Relaxed structures from a DFT study of P at the coincidence interface of Mo(110) with Ti(0001)

They can include metastable forms and reference structures, such as a clean host or a free molecule. Learned potentials proposed many of the starting structures, and made any amorphous part.

A periodic cell (Mo90PTi56), relaxed in r2SCAN with the first 29 atoms held:
147
Lattice="0 7.7175 0 -13.6428 0 0 -0.4604 0.2847 22.5876" pbc="T T T"
Ti -8.291 3.054 19.287
Ti -9.329 5.986 19.28
Ti -10.351 1.197 19.369
Ti -13.25 1.734 19.386
Ti -2.464 1.994 19.376
Ti -5.329 2.305 19.384
Ti -11.328 4.028 19.397
Ti -0.557 4.403 19.378
Ti -3.414 4.654 19.372
Ti -6.286 5.035 19.383
Ti -12.299 6.763 19.404
Ti -1.513 7.059 19.379
Ti -4.371 7.33 19.373
Ti -7.268 7.846 19.357
Mo -0.627 0.633 21.62
Mo -8.83 0.688 21.631
Mo -3.367 0.73 21.611
Mo -9.736 3.237 21.642
Mo -1.538 3.235 21.611
Mo -4.283 3.332 21.618
Mo -13.357 5.752 21.632
Mo -2.453 5.841 21.608
Mo -7.922 5.859 21.638
Mo -5.194 5.923 21.632
Mo -11.559 0.61 21.684
Mo -6.092 0.772 21.662
Mo -12.452 3.169 21.651
Mo -7.003 3.317 21.664
Mo -10.648 5.784 21.671
Mo -12.915 1.68 1.25
Mo -4.728 1.713 1.25
Mo -2 1.696 1.232
Mo -2.91 4.277 1.231
Mo -0.181 4.254 1.238
Mo -1.091 6.833 1.233
Mo -3.817 6.853 1.24
Mo -10.17 1.67 1.283
Mo -7.459 1.712 1.295
Mo -11.084 4.241 1.267
Mo -8.361 4.269 1.301
Mo -5.641 4.291 1.259
Mo -12.003 6.819 1.261
Mo -9.263 6.824 1.298
Mo -6.551 6.864 1.276
Mo -11.102 0.409 3.482
Mo -8.358 0.413 3.487
Mo -5.622 0.415 3.485
Mo -2.908 0.415 3.477
Mo -0.191 0.405 3.474
Mo -12.013 2.978 3.475
Mo -9.276 2.989 3.488
Mo -6.53 2.985 3.489
Mo -3.812 2.991 3.48
Mo -1.1 2.981 3.472
Mo -12.923 5.547 3.475
Mo -10.191 5.559 3.486
Mo -7.442 5.557 3.491
Mo -4.718 5.561 3.48
Mo -2.003 5.556 3.473
Mo -12.93 1.697 5.705
Mo -10.189 1.702 5.698
Mo -7.446 1.709 5.71
Mo -4.721 1.708 5.727
Mo -2.003 1.696 5.724
Mo -11.106 4.269 5.702
Mo -8.357 4.276 5.705
Mo -5.627 4.281 5.722
Mo -2.909 4.273 5.725
Mo -0.194 4.27 5.71
Mo -12.022 6.845 5.702
Mo -3.813 6.848 5.727
Mo -1.1 6.842 5.716
Mo -9.273 6.851 5.702
Mo -6.535 6.852 5.716
Mo -11.102 0.413 7.902
Mo -8.352 0.458 7.888
Mo -12.023 2.963 7.898
Mo -9.281 3.003 7.905
Mo -12.924 5.538 7.927
Mo -10.19 5.566 7.873
Mo -7.451 5.589 7.923
Mo -5.635 0.442 7.955
Mo -2.908 0.409 7.965
Mo -0.178 0.381 7.956
Mo -6.554 3.026 7.959
Mo -3.821 2.997 7.965
Mo -1.094 2.969 7.955
Mo -1.996 5.546 7.965
Mo -4.73 5.575 7.962
Mo -9.256 6.926 10.046
Mo -12.919 1.618 10.134
Mo -10.191 1.704 10.118
Mo -7.48 1.802 10.141
Mo -11.105 4.222 10.079
Mo -8.405 4.362 10.13
Mo -11.966 6.767 10.139
Mo -4.744 1.75 10.164
Mo -2.008 1.668 10.167
Mo -13.808 4.21 10.175
Mo -5.66 4.346 10.164
Mo -2.91 4.271 10.175
Mo -1.082 6.785 10.166
Mo -6.56 6.936 10.15
Mo -3.828 6.859 10.174
P -10.127 5.618 11.943
Ti -12.074 2.6 12.328
Ti -13.773 0.186 12.398
Ti -2.915 0.385 12.408
Ti -5.711 0.564 12.41
Ti -8.427 0.861 12.401
Ti -1.098 2.827 12.413
Ti -3.858 3.024 12.405
Ti -6.666 3.228 12.414
Ti -1.934 5.49 12.429
Ti -4.786 5.654 12.422
Ti -7.64 5.864 12.383
Ti -11.01 7.846 12.4
Ti -9.525 3.335 12.473
Ti -12.586 5.282 12.48
Ti -9.557 6.015 14.466
Ti -13.221 1.606 14.739
Ti -2.467 1.982 14.749
Ti -5.332 2.379 14.743
Ti -0.499 4.339 14.725
Ti -3.406 4.661 14.738
Ti -6.319 5.096 14.723
Ti -4.372 7.371 14.747
Ti -7.322 7.838 14.746
Ti -10.254 1.182 14.841
Ti -8.158 2.991 14.808
Ti -11.352 3.818 14.815
Ti -12.314 6.7 14.783
Ti -1.502 7.033 14.758
Ti -5.753 0.733 17.038
Ti -0.941 2.671 17.046
Ti -9.665 4.109 17.017
Ti -4.796 5.764 17.049
Ti -7.698 6.166 17.009
Ti -10.648 6.942 17.02
Ti -2.888 0.355 17.061
Ti -8.611 1.264 17.082
Ti -11.703 2.096 17.087
Ti -3.831 3.047 17.064
Ti -6.629 3.475 17.089
Ti -12.659 4.912 17.099
Ti -1.906 5.371 17.052
Ti -13.631 7.664 17.094

A periodic cell (Mo90PTi56), relaxed in r2SCAN with the first 29 atoms held:
147
Lattice="0 7.7175 0 -13.6428 0 0 -0.4604 0.2847 22.5876" pbc="T T T"
Ti -8.291 3.054 19.287
Ti -9.329 5.986 19.28
Ti -10.351 1.197 19.369
Ti -13.25 1.734 19.386
Ti -2.464 1.994 19.376
Ti -5.329 2.305 19.384
Ti -11.328 4.028 19.397
Ti -0.557 4.403 19.378
Ti -3.414 4.654 19.372
Ti -6.286 5.035 19.383
Ti -12.299 6.763 19.404
Ti -1.513 7.059 19.379
Ti -4.371 7.33 19.373
Ti -7.268 7.846 19.357
Mo -0.627 0.633 21.62
Mo -8.83 0.688 21.631
Mo -3.367 0.73 21.611
Mo -9.736 3.237 21.642
Mo -1.538 3.235 21.611
Mo -4.283 3.332 21.618
Mo -13.357 5.752 21.632
Mo -2.453 5.841 21.608
Mo -7.922 5.859 21.638
Mo -5.194 5.923 21.632
Mo -11.559 0.61 21.684
Mo -6.092 0.772 21.662
Mo -12.452 3.169 21.651
Mo -7.003 3.317 21.664
Mo -10.648 5.784 21.671
Mo -12.917 1.687 1.248
Mo -2.003 1.705 1.23
Mo -2.912 4.285 1.231
Mo -0.183 4.261 1.237
Mo -1.094 6.84 1.232
Mo -3.821 6.861 1.239
Mo -10.17 1.678 1.282
Mo -7.459 1.72 1.297
Mo -4.73 1.721 1.251
Mo -11.086 4.248 1.268
Mo -8.363 4.277 1.303
Mo -5.643 4.3 1.259
Mo -12.003 6.827 1.26
Mo -9.264 6.832 1.299
Mo -6.554 6.872 1.278
Mo -11.105 0.425 3.482
Mo -8.361 0.429 3.493
Mo -5.629 0.427 3.488
Mo -2.914 0.429 3.475
Mo -0.194 0.42 3.471
Mo -12.014 2.992 3.475
Mo -9.277 3.003 3.488
Mo -6.534 3 3.493
Mo -3.82 3.005 3.48
Mo -1.104 2.996 3.47
Mo -12.927 5.563 3.47
Mo -10.193 5.575 3.485
Mo -7.446 5.571 3.494
Mo -4.724 5.576 3.484
Mo -2.01 5.571 3.47
Mo -12.937 1.723 5.698
Mo -10.189 1.728 5.703
Mo -7.451 1.729 5.717
Mo -4.728 1.726 5.731
Mo -2.013 1.72 5.716
Mo -11.107 4.297 5.697
Mo -8.362 4.304 5.709
Mo -5.637 4.304 5.731
Mo -2.916 4.292 5.724
Mo -0.201 4.292 5.701
Mo -12.023 6.864 5.699
Mo -9.274 6.87 5.706
Mo -6.544 6.876 5.724
Mo -3.823 6.868 5.727
Mo -1.108 6.865 5.71
Mo -11.109 0.45 7.874
Mo -0.199 0.424 7.926
Mo -8.369 0.471 7.926
Mo -12.021 3.015 7.901
Mo -9.271 3.057 7.886
Mo -12.941 5.566 7.897
Mo -10.199 5.604 7.905
Mo -2.913 0.431 7.965
Mo -5.648 0.46 7.964
Mo -6.553 3.045 7.956
Mo -3.825 3.012 7.966
Mo -1.095 2.984 7.957
Mo -7.473 5.629 7.962
Mo -4.738 5.599 7.967
Mo -2.011 5.571 7.955
Mo -10.174 1.816 10.043
Mo -12.883 1.661 10.141
Mo -13.838 4.232 10.134
Mo -11.11 4.315 10.112
Mo -8.395 4.418 10.141
Mo -12.025 6.833 10.076
Mo -9.323 6.975 10.137
Mo -1.999 1.683 10.167
Mo -7.479 1.828 10.152
Mo -4.746 1.756 10.172
Mo -2.926 4.283 10.169
Mo -5.661 4.363 10.165
Mo -1.084 6.825 10.172
Mo -3.83 6.885 10.174
Mo -6.581 6.955 10.17
P -11.054 0.51 11.953
Ti -12.987 5.229 12.328
Ti -2.862 0.411 12.424
Ti -5.705 0.562 12.412
Ti -8.565 0.775 12.393
Ti -11.919 2.748 12.392
Ti -1.054 2.829 12.402
Ti -3.843 3.022 12.408
Ti -6.639 3.175 12.404
Ti -9.332 3.479 12.358
Ti -2.017 5.466 12.416
Ti -4.787 5.662 12.408
Ti -7.607 5.85 12.449
Ti -13.532 0.21 12.469
Ti -10.443 5.95 12.474
Ti -10.495 1.002 14.495
Ti -5.323 2.339 14.744
Ti -0.512 4.291 14.742
Ti -6.289 5.065 14.741
Ti -1.446 7.015 14.714
Ti -4.344 7.347 14.742
Ti -7.225 7.822 14.733
Ti -13.255 1.661 14.779
Ti -2.449 1.987 14.754
Ti -8.295 2.911 14.775
Ti -11.213 3.898 14.786
Ti -3.412 4.656 14.753
Ti -12.283 6.524 14.787
Ti -9.189 5.861 14.904
Ti -8.697 1.178 17.008
Ti -11.617 2.051 17.034
Ti -6.685 3.435 17.038
Ti -1.892 5.371 17.039
Ti -10.735 6.986 17.049
Ti -2.857 0.337 17.051
Ti -5.729 0.747 17.056
Ti -0.951 2.655 17.076
Ti -3.842 3.035 17.063
Ti -9.652 4.073 17.073
Ti -12.627 4.848 17.079
Ti -4.777 5.739 17.058
Ti -7.569 6.19 17.102
Ti -13.625 7.62 17.077

A periodic cell (Mo89PTi56), relaxed in r2SCAN with the first 29 atoms held:
146
Lattice="0 7.7175 0 -13.6428 0 0 -0.4604 0.2847 22.5876" pbc="T T T"
Ti -8.291 3.054 19.287
Ti -9.329 5.986 19.28
Ti -10.351 1.197 19.369
Ti -13.25 1.734 19.386
Ti -2.464 1.994 19.376
Ti -5.329 2.305 19.384
Ti -11.328 4.028 19.397
Ti -0.557 4.403 19.378
Ti -3.414 4.654 19.372
Ti -6.286 5.035 19.383
Ti -12.299 6.763 19.404
Ti -1.513 7.059 19.379
Ti -4.371 7.33 19.373
Ti -7.268 7.846 19.357
Mo -0.627 0.633 21.62
Mo -8.83 0.688 21.631
Mo -3.367 0.73 21.611
Mo -9.736 3.237 21.642
Mo -1.538 3.235 21.611
Mo -4.283 3.332 21.618
Mo -13.357 5.752 21.632
Mo -2.453 5.841 21.608
Mo -7.922 5.859 21.638
Mo -5.194 5.923 21.632
Mo -11.559 0.61 21.684
Mo -6.092 0.772 21.662
Mo -12.452 3.169 21.651
Mo -7.003 3.317 21.664
Mo -10.648 5.784 21.671
Mo -1.996 1.688 1.237
Mo -0.177 4.244 1.244
Mo -2.905 4.267 1.232
Mo -3.815 6.844 1.246
Mo -1.086 6.823 1.238
Mo -12.909 1.669 1.256
Mo -10.167 1.657 1.287
Mo -7.457 1.701 1.3
Mo -4.724 1.703 1.253
Mo -11.079 4.229 1.274
Mo -8.359 4.258 1.306
Mo -5.639 4.282 1.262
Mo -12 6.809 1.264
Mo -9.26 6.812 1.305
Mo -6.55 6.856 1.275
Mo -11.091 0.387 3.497
Mo -8.353 0.393 3.499
Mo -5.62 0.397 3.492
Mo -2.898 0.4 3.48
Mo -0.179 0.386 3.481
Mo -12.003 2.956 3.486
Mo -9.269 2.967 3.5
Mo -6.526 2.967 3.496
Mo -3.808 2.975 3.487
Mo -1.088 2.964 3.48
Mo -12.91 5.526 3.483
Mo -10.185 5.536 3.495
Mo -7.439 5.537 3.503
Mo -4.711 5.547 3.482
Mo -1.995 5.54 3.481
Mo -12.913 1.671 5.718
Mo -10.18 1.67 5.715
Mo -7.438 1.676 5.723
Mo -4.709 1.685 5.722
Mo -1.99 1.67 5.724
Mo -11.079 4.239 5.732
Mo -8.348 4.245 5.714
Mo -0.176 4.239 5.722
Mo -5.62 4.255 5.726
Mo -2.897 4.251 5.726
Mo -12.003 6.816 5.718
Mo -9.259 6.818 5.721
Mo -6.53 6.821 5.724
Mo -3.817 6.828 5.74
Mo -1.084 6.813 5.723
Mo -11.082 0.355 7.913
Mo -8.369 0.4 7.935
Mo -11.988 2.926 7.937
Mo -9.253 2.94 7.932
Mo -6.527 2.98 7.941
Mo -12.898 5.501 7.949
Mo -10.168 5.512 7.907
Mo -7.457 5.549 7.94
Mo -5.639 0.412 7.956
Mo -2.893 0.387 7.963
Mo -0.167 0.366 7.956
Mo -1.074 2.942 7.965
Mo -3.798 2.976 7.957
Mo -4.718 5.545 7.967
Mo -1.987 5.527 7.969
Mo -12.895 1.577 10.137
Mo -10.151 1.642 10.146
Mo -4.693 1.742 10.137
P -7.276 1.818 10.139
Mo -11.068 4.202 10.142
Mo -8.342 4.246 10.137
Mo -11.996 6.739 10.127
Mo -9.293 6.794 10.138
Mo -6.57 6.932 10.12
Mo -1.981 1.634 10.176
Mo -13.801 4.153 10.158
Mo -2.894 4.245 10.178
Mo -5.65 4.32 10.155
Mo -3.832 6.84 10.165
Mo -1.075 6.759 10.169
Ti -5.805 0.669 12.294
Ti -8.626 1.236 12.262
Ti -2.929 0.38 12.41
Ti -11.732 2.304 12.421
Ti -0.986 2.767 12.416
Ti -3.845 3.043 12.41
Ti -6.701 3.361 12.37
Ti -12.724 5.082 12.41
Ti -1.955 5.441 12.41
Ti -4.818 5.712 12.405
Ti -7.681 6.071 12.368
Ti -13.678 7.799 12.404
Ti -9.749 4.222 12.525
Ti -10.731 7.149 12.488
Ti -7.373 0.318 14.637
Ti -10.338 1.141 14.717
Ti -13.243 1.606 14.739
Ti -2.478 2.03 14.738
Ti -5.391 2.466 14.691
Ti -8.309 3.111 14.693
Ti -0.571 4.338 14.735
Ti -3.459 4.745 14.727
Ti -6.383 5.221 14.693
Ti -9.335 6.009 14.73
Ti -12.312 6.608 14.742
Ti -1.528 7.041 14.728
Ti -4.453 7.465 14.711
Ti -11.388 3.868 14.755
Ti -2.897 0.373 17.043
Ti -5.775 0.796 17.02
Ti -8.657 1.31 17.033
Ti -6.696 3.524 17.03
Ti -9.685 4.15 17.047
Ti -4.809 5.786 17.047
Ti -7.644 6.272 17.039
Ti -11.678 2.13 17.088
Ti -0.953 2.67 17.056
Ti -3.855 3.075 17.05
Ti -12.649 4.916 17.094
Ti -1.927 5.386 17.051
Ti -10.717 7.037 17.066
Ti -13.637 7.655 17.074

A slab (Mo90PTi56, net moment 15.3 μB), relaxed in r2SCAN with the first 29 atoms held:
147
Lattice="0 7.7175 0 -13.6428 0 0 0 0 33.23" pbc="T T F"
Ti -8.291 3.054 13.339
Ti -9.329 5.986 13.331
Ti -7.268 0.128 13.408
Ti -10.351 1.197 13.42
Ti -13.25 1.734 13.438
Ti -2.464 1.994 13.427
Ti -5.329 2.305 13.435
Ti -11.328 4.028 13.448
Ti -0.557 4.403 13.429
Ti -3.414 4.654 13.423
Ti -6.286 5.035 13.434
Ti -1.513 7.059 13.43
Ti -4.371 7.33 13.424
Ti -12.299 6.763 13.455
Mo -11.559 0.61 15.735
Mo -0.627 0.633 15.671
Mo -8.83 0.688 15.682
Mo -3.367 0.73 15.662
Mo -6.092 0.772 15.713
Mo -12.452 3.169 15.702
Mo -9.736 3.237 15.693
Mo -1.538 3.235 15.662
Mo -7.003 3.317 15.715
Mo -4.283 3.332 15.669
Mo -13.357 5.752 15.683
Mo -10.648 5.784 15.722
Mo -2.453 5.841 15.659
Mo -7.922 5.859 15.689
Mo -5.194 5.923 15.683
Ti -2.847 0.348 6.503
Ti -5.771 0.863 6.513
Ti -8.691 1.429 6.549
Ti -0.887 2.569 6.522
Ti -3.816 3.093 6.499
Ti -6.745 3.617 6.519
Ti -12.584 4.78 6.543
Ti -1.868 5.317 6.512
Ti -4.792 5.834 6.506
Ti -7.721 6.38 6.531
Ti -13.558 7.537 6.533
Ti -11.606 2.014 6.557
Ti -9.655 4.198 6.571
Ti -10.627 6.966 6.572
Ti -7.359 0.35 8.717
Ti -13.221 1.519 8.727
Ti -2.49 2.033 8.696
Ti -5.397 2.552 8.691
Ti -8.325 3.115 8.738
Ti -11.281 3.731 8.742
Ti -0.551 4.268 8.714
Ti -3.461 4.772 8.698
Ti -6.381 5.308 8.699
Ti -12.253 6.486 8.734
Ti -1.524 7.011 8.701
Ti -4.431 7.517 8.696
Ti -10.294 0.97 8.756
Ti -9.306 5.905 8.755
Ti -2.871 0.36 11.104
Ti -5.747 0.801 11.102
Ti -0.94 2.637 11.117
Ti -3.835 3.068 11.106
Ti -6.678 3.53 11.103
Ti -9.683 4.138 11.144
Ti -12.625 4.866 11.149
Ti -1.906 5.364 11.108
Ti -4.793 5.789 11.105
Ti -7.639 6.263 11.127
Ti -13.61 7.614 11.133
Ti -8.655 1.305 11.153
Ti -11.661 2.089 11.156
Ti -10.698 6.995 11.151
Mo -13.369 1.958 17.888
Mo -10.629 1.95 17.925
Mo -7.923 1.992 17.934
Mo -5.188 1.995 17.884
Mo -2.458 1.977 17.865
Mo -11.542 4.519 17.91
Mo -8.825 4.55 17.942
Mo -0.636 4.533 17.875
Mo -6.105 4.573 17.896
Mo -3.367 4.558 17.867
Mo -12.458 7.097 17.901
Mo -9.724 7.104 17.941
Mo -7.015 7.144 17.913
Mo -4.279 7.135 17.875
Mo -1.545 7.113 17.87
Mo -11.559 0.685 20.133
Mo -8.819 0.689 20.136
Mo -6.089 0.694 20.125
Mo -3.365 0.695 20.108
Mo -0.644 0.68 20.109
Mo -12.467 3.254 20.122
Mo -9.734 3.265 20.14
Mo -6.993 3.266 20.127
Mo -4.272 3.27 20.111
Mo -1.549 3.258 20.11
Mo -13.373 5.825 20.119
Mo -10.648 5.834 20.136
Mo -7.907 5.832 20.138
Mo -5.178 5.842 20.114
Mo -2.459 5.836 20.105
Mo -10.643 1.975 22.349
Mo -2.455 1.974 22.346
Mo -3.364 4.549 22.345
Mo -0.647 4.554 22.341
Mo -4.272 7.121 22.346
Mo -1.547 7.12 22.348
Mo -13.372 1.977 22.355
Mo -7.914 1.976 22.364
Mo -5.183 1.979 22.352
Mo -11.555 4.547 22.361
Mo -8.821 4.55 22.365
Mo -6.092 4.55 22.358
Mo -12.466 7.119 22.36
Mo -9.731 7.121 22.362
Mo -6.995 7.117 22.352
Mo -11.544 0.683 24.604
Mo -8.803 0.716 24.561
Mo -6.086 0.693 24.593
Mo -3.36 0.692 24.59
Mo -0.632 0.672 24.601
Mo -12.483 3.238 24.556
Mo -9.744 3.27 24.607
Mo -7.008 3.281 24.608
Mo -4.277 3.261 24.592
Mo -1.552 3.26 24.586
Mo -13.369 5.828 24.604
Mo -10.645 5.835 24.593
Mo -7.915 5.844 24.611
Mo -5.179 5.838 24.59
Mo -2.458 5.831 24.585
Mo -13.371 1.96 26.699
Mo -10.644 1.979 26.71
Mo -7.915 1.994 26.699
Mo -5.174 1.977 26.719
Mo -2.462 1.973 26.719
Mo -11.608 4.481 26.735
Mo -3.372 4.545 26.716
Mo -6.102 4.561 26.724
Mo -0.665 4.55 26.714
Mo -6.975 7.12 26.716
Mo -4.261 7.121 26.717
Mo -1.538 7.109 26.723
Mo -9.68 7.193 26.735
Mo -8.849 4.58 26.809
Mo -12.439 7.093 26.808
P -10.644 5.837 28.429

A slab (Mo90PTi56, net moment 13.9 μB), relaxed in r2SCAN with the first 29 atoms held:
147
Lattice="0 7.7175 0 -13.6428 0 0 0 0 33.23" pbc="T T F"
Ti -8.291 3.054 13.339
Ti -9.329 5.986 13.331
Ti -7.268 0.128 13.408
Ti -10.351 1.197 13.42
Ti -13.25 1.734 13.438
Ti -2.464 1.994 13.427
Ti -5.329 2.305 13.435
Ti -11.328 4.028 13.448
Ti -0.557 4.403 13.429
Ti -3.414 4.654 13.423
Ti -6.286 5.035 13.434
Ti -1.513 7.059 13.43
Ti -4.371 7.33 13.424
Ti -12.299 6.763 13.455
Mo -11.559 0.61 15.735
Mo -0.627 0.633 15.671
Mo -8.83 0.688 15.682
Mo -3.367 0.73 15.662
Mo -6.092 0.772 15.713
Mo -12.452 3.169 15.702
Mo -9.736 3.237 15.693
Mo -1.538 3.235 15.662
Mo -7.003 3.317 15.715
Mo -4.283 3.332 15.669
Mo -13.357 5.752 15.683
Mo -10.648 5.784 15.722
Mo -2.453 5.841 15.659
Mo -7.922 5.859 15.689
Mo -5.194 5.923 15.683
P -9.732 6.288 5.682
Ti -0.822 2.572 6.438
Ti -5.746 0.816 6.512
Ti -8.777 0.989 6.459
Ti -3.726 3.007 6.486
Ti -9.382 3.983 6.498
Ti -12.045 5.183 6.513
Ti -1.834 5.265 6.534
Ti -7.414 6.232 6.474
Ti -11.369 0.061 6.643
Ti -2.915 0.276 6.578
Ti -6.577 3.433 6.564
Ti -4.683 5.694 6.564
Ti -11.644 2.568 6.707
Ti -0.238 7.495 6.667
Ti -9.473 6.191 8.363
Ti -0.348 4.266 8.589
Ti -7.343 0.32 8.712
Ti -13.166 1.531 8.741
Ti -2.35 1.991 8.672
Ti -5.242 2.441 8.732
Ti -8.214 3.057 8.725
Ti -3.393 4.636 8.735
Ti -4.509 7.415 8.723
Ti -10.275 1.207 8.815
Ti -6.369 5.174 8.75
Ti -1.649 6.904 8.823
Ti -11.189 3.98 8.896
Ti -12.371 6.574 8.877
Ti -2.922 0.36 11.118
Ti -5.77 0.748 11.115
Ti -8.644 1.319 11.131
Ti -0.934 2.672 11.104
Ti -3.829 3.041 11.13
Ti -6.655 3.479 11.121
Ti -9.609 4.164 11.125
Ti -1.89 5.331 11.115
Ti -4.771 5.768 11.1
Ti -7.68 6.238 11.069
Ti -10.653 6.978 11.075
Ti -11.686 2.11 11.164
Ti -12.688 4.902 11.163
Ti -0.015 7.688 11.168
Mo -10.629 1.95 17.926
Mo -13.37 1.957 17.889
Mo -7.923 1.991 17.934
Mo -5.19 1.994 17.885
Mo -2.457 1.977 17.866
Mo -11.542 4.519 17.91
Mo -8.825 4.549 17.944
Mo -0.636 4.533 17.875
Mo -6.104 4.573 17.895
Mo -3.369 4.558 17.866
Mo -12.459 7.097 17.902
Mo -9.724 7.104 17.941
Mo -7.016 7.144 17.914
Mo -4.278 7.135 17.875
Mo -1.547 7.113 17.869
Mo -11.558 0.685 20.131
Mo -8.821 0.688 20.137
Mo -6.088 0.692 20.123
Mo -3.365 0.694 20.107
Mo -0.642 0.683 20.112
Mo -12.466 3.253 20.123
Mo -9.736 3.263 20.138
Mo -6.996 3.261 20.131
Mo -4.273 3.269 20.11
Mo -1.551 3.259 20.108
Mo -13.375 5.824 20.117
Mo -10.649 5.834 20.136
Mo -7.907 5.832 20.136
Mo -5.181 5.841 20.115
Mo -2.457 5.835 20.106
Mo -2.457 1.975 22.345
Mo -3.365 4.547 22.345
Mo -0.642 4.548 22.347
Mo -4.273 7.12 22.347
Mo -1.55 7.12 22.346
Mo -13.376 1.975 22.35
Mo -10.644 1.974 22.362
Mo -7.912 1.975 22.36
Mo -5.181 1.975 22.351
Mo -11.555 4.546 22.359
Mo -8.822 4.547 22.36
Mo -6.091 4.548 22.356
Mo -12.466 7.12 22.355
Mo -9.733 7.119 22.361
Mo -7.002 7.121 22.359
Mo -11.556 0.689 24.595
Mo -8.823 0.689 24.599
Mo -6.09 0.688 24.594
Mo -3.365 0.689 24.588
Mo -0.641 0.689 24.589
Mo -12.466 3.262 24.593
Mo -9.734 3.261 24.599
Mo -7 3.261 24.596
Mo -4.273 3.261 24.59
Mo -1.549 3.261 24.587
Mo -13.375 5.834 24.591
Mo -10.646 5.834 24.597
Mo -7.912 5.834 24.598
Mo -5.182 5.833 24.592
Mo -2.457 5.834 24.587
Mo -13.375 1.978 26.719
Mo -10.646 1.978 26.72
Mo -7.912 1.972 26.719
Mo -5.182 1.972 26.718
Mo -2.457 1.975 26.718
Mo -8.823 4.547 26.719
Mo -6.091 4.544 26.719
Mo -3.364 4.546 26.718
Mo -11.556 4.55 26.72
Mo -0.641 4.55 26.718
Mo -12.466 7.123 26.719
Mo -9.734 7.122 26.719
Mo -7.001 7.116 26.719
Mo -4.272 7.117 26.718
Mo -1.549 7.122 26.718

A slab (Mo90PTi56, net moment 13.5 μB), relaxed in r2SCAN with the first 29 atoms held:
147
Lattice="0 7.7175 0 -13.6428 0 0 0 0 33.23" pbc="T T F"
Ti -8.291 3.054 13.339
Ti -9.329 5.986 13.331
Ti -7.268 0.128 13.408
Ti -10.351 1.197 13.42
Ti -13.25 1.734 13.438
Ti -2.464 1.994 13.427
Ti -5.329 2.305 13.435
Ti -11.328 4.028 13.448
Ti -0.557 4.403 13.429
Ti -3.414 4.654 13.423
Ti -6.286 5.035 13.434
Ti -1.513 7.059 13.43
Ti -4.371 7.33 13.424
Ti -12.299 6.763 13.455
Mo -11.559 0.61 15.735
Mo -0.627 0.633 15.671
Mo -8.83 0.688 15.682
Mo -3.367 0.73 15.662
Mo -6.092 0.772 15.713
Mo -12.452 3.169 15.702
Mo -9.736 3.237 15.693
Mo -1.538 3.235 15.662
Mo -7.003 3.317 15.715
Mo -4.283 3.332 15.669
Mo -13.357 5.752 15.683
Mo -10.648 5.784 15.722
Mo -2.453 5.841 15.659
Mo -7.922 5.859 15.689
Mo -5.194 5.923 15.683
P -11.177 0.572 5.02
Ti -8.951 1.357 6.328
Ti -13.358 7.659 6.343
Ti -2.835 0.391 6.513
Ti -5.824 0.872 6.531
Ti -0.928 2.6 6.54
Ti -3.854 3.105 6.478
Ti -6.773 3.562 6.545
Ti -1.82 5.345 6.533
Ti -4.789 5.838 6.455
Ti -7.72 6.319 6.548
Ti -9.679 4.207 6.632
Ti -12.611 4.866 6.583
Ti -11.647 2.176 6.744
Ti -10.54 6.891 6.843
Ti -7.483 0.367 8.642
Ti -1.478 7.053 8.637
Ti -2.533 2.073 8.706
Ti -5.394 2.538 8.708
Ti -8.352 3.033 8.701
Ti -0.535 4.234 8.744
Ti -3.465 4.794 8.665
Ti -6.34 5.306 8.69
Ti -4.453 7.487 8.672
Ti -13.312 1.507 8.767
Ti -11.298 3.908 8.846
Ti -12.386 6.543 8.79
Ti -10.277 1.047 8.877
Ti -9.182 5.808 8.904
Ti -2.879 0.366 11.092
Ti -5.751 0.792 11.089
Ti -8.613 1.284 11.135
Ti -11.72 2.109 11.143
Ti -0.968 2.645 11.13
Ti -3.842 3.082 11.108
Ti -6.701 3.535 11.094
Ti -1.913 5.381 11.099
Ti -4.78 5.777 11.112
Ti -7.587 6.273 11.145
Ti -10.722 6.968 11.114
Ti -0.001 7.629 11.126
Ti -9.648 4.067 11.161
Ti -12.651 4.892 11.173
Mo -10.629 1.949 17.926
Mo -13.37 1.958 17.889
Mo -7.923 1.991 17.934
Mo -5.19 1.994 17.886
Mo -2.458 1.977 17.866
Mo -11.542 4.519 17.909
Mo -8.825 4.548 17.943
Mo -0.636 4.533 17.875
Mo -6.104 4.572 17.895
Mo -3.368 4.557 17.866
Mo -12.46 7.097 17.902
Mo -9.724 7.103 17.941
Mo -7.016 7.144 17.914
Mo -4.279 7.134 17.874
Mo -1.547 7.113 17.869
Mo -11.558 0.685 20.131
Mo -8.821 0.688 20.137
Mo -6.088 0.692 20.123
Mo -3.365 0.694 20.108
Mo -0.643 0.682 20.112
Mo -12.466 3.253 20.123
Mo -9.736 3.263 20.138
Mo -6.996 3.261 20.131
Mo -4.273 3.27 20.111
Mo -1.551 3.259 20.108
Mo -13.375 5.824 20.117
Mo -10.649 5.833 20.136
Mo -7.907 5.831 20.136
Mo -5.181 5.84 20.115
Mo -2.458 5.835 20.106
Mo -2.457 1.975 22.345
Mo -3.365 4.547 22.345
Mo -0.642 4.547 22.347
Mo -4.273 7.12 22.347
Mo -1.55 7.12 22.346
Mo -13.376 1.975 22.35
Mo -10.644 1.974 22.361
Mo -7.912 1.975 22.36
Mo -5.182 1.975 22.352
Mo -11.555 4.546 22.36
Mo -8.823 4.547 22.36
Mo -6.092 4.548 22.356
Mo -12.466 7.12 22.355
Mo -9.733 7.119 22.361
Mo -7.002 7.12 22.359
Mo -11.557 0.689 24.595
Mo -8.823 0.688 24.599
Mo -6.091 0.688 24.594
Mo -3.365 0.689 24.588
Mo -0.641 0.689 24.589
Mo -12.466 3.262 24.593
Mo -9.735 3.261 24.599
Mo -7.001 3.261 24.596
Mo -4.274 3.261 24.59
Mo -1.549 3.261 24.587
Mo -13.375 5.834 24.591
Mo -10.646 5.834 24.597
Mo -7.912 5.833 24.598
Mo -5.182 5.833 24.592
Mo -2.457 5.834 24.587
Mo -13.376 1.978 26.719
Mo -10.646 1.978 26.72
Mo -7.912 1.972 26.719
Mo -5.182 1.971 26.718
Mo -2.457 1.974 26.718
Mo -8.824 4.547 26.719
Mo -6.091 4.544 26.719
Mo -3.364 4.545 26.718
Mo -11.556 4.55 26.72
Mo -0.642 4.55 26.718
Mo -12.466 7.123 26.719
Mo -9.735 7.121 26.719
Mo -7.002 7.116 26.72
Mo -4.272 7.117 26.718
Mo -1.549 7.121 26.718
